Calculations on Li3AsO4 (P-43n) (+3% biaxial strain in the (001) plane, other dimensions held) with DFT-PBEsol yield an effective mass of electrons of 0.55 m_e.
With SCAN, we obtain for PbCs2F2I4 (I4/mmm) an effective mass of electrons of 0.50 m_e.
Calculations on orthorhombic AgCNS (+1% biaxial strain parallel to (001)) with DFT-r2SCAN yield an effective mass of electrons of 0.83 m_e.
With DFT-PBEsol, we obtain for scheelite lutetium niobate (I41/a) an effective mass of electrons of 2.07 m_e.
Calculations on C6H3I3 (P212121) (pressure: 4.5 GPa) with rev-vdW-DF2 yield an effective mass of electrons of 1.17 m_e.
With HISS, we obtain for C30H36Br2N2O4 (P-1) (pressure: 1.5 GPa) an effective mass of electrons of 2.68 m_e.
With DFT-PBEsol, we obtain for CuGaTi2O6 (R3) (-2.4% biaxial strain in the (10-10) plane) (remark: doubtful) an effective mass of electrons of 2.49 m_e.
With HSE06+D3, we obtain for La2GeBr2 (P-3m1) an effective mass of electrons of 0.35 m_e.
Calculations on Al4Ga2AsSb5 (Pmm2) with optB88-vdW (remark: doubtful) yield an effective mass of electrons of 0.14 m_e.
Calculations on La2CAt2 (P-3m1) with OFR2 yield an effective mass of electrons of 0.56 m_e.
Calculations on Cd2HgZn2Te5 (R3m) (R3m order with 30% unlike pairs) with DFT-PBEsol (remark: doubtful: the gap is so narrow that the bands may be inverted) yield an effective mass of electrons of 0.03 m_e.
Calculations on NiSiS (Pca21) (using the PtSiS cell parameters) with DFT-HSE06 (remark: doubtful) yield an effective mass of electrons of 0.23 m_e.
With DFT-PBEsol, we obtain for ordered AlP0.5As0.5 (Pmn21) an effective mass of electrons of 0.32 m_e.
Calculations on GaCsTe2 (Ama2) (shear strain of +2.25% between the [100] and [001] directions) with DFT-PBEsol yield an effective mass of electrons of 0.67 m_e.
Calculations on VTaCu6Te8 (P-4m2) with DFT-PBEsol yield an effective mass of electrons of 1.10 m_e.
Calculations on SnMn2Se4 (I-42m) with DFT-HSE06 yield an effective mass of electrons of 0.52 m_e.
Calculations on In3YLa2Te6 (C2/m) with MVS (remark: doubtful) yield an effective mass of electrons of 0.67 m_e.
Calculations on TaGaPb4O8 (Cmmm) with DFT-PBEsol yield an effective mass of electrons of 0.33 m_e.
Calculations on C6F4BrNO (P21) with r²SCAN+D3(BJ) (remark: doubtful: two programs disagree under rVV10) yield an effective mass of electrons of 3.38 m_e.
With r²SCAN+D3(BJ), we obtain for decane (C10H22) (P-1) an effective mass of electrons of 2.63 m_e.
With optB88-vdW, we obtain for CoPbNaH6 (F-43m) an effective mass of electrons of 0.61 m_e.
Calculations on Cs3SO4H (P-43m) (+2% axial strain along [111] at fixed cross-section) with DFT-r2SCAN yield an effective mass of electrons of 0.54 m_e.
With vdW-DF3-opt1, we obtain for ordered Ga0.8Al0.2P0.4As0.6 (Imm2) (+2.4% biaxial strain parallel to (010)) an effective mass of electrons of 0.05 m_e.
With rVV10, we obtain for carbon dioxide (CO2) (Pnma) an effective mass of electrons of 0.75 m_e.